Calculated properties

ωB97X-D3(BJ) predicts that the gas-phase complex formed between MoI₄ and (CH₃)₂NNH₂ before protolysis releases HI and leaves Mo(CH₃N(CH₃)NH)I3 (S = 1) has a H–I separation for the bond created by the reaction of 3.00 angstrom and a H-I Mayer bond order (bond formed by the reaction) of 0.02.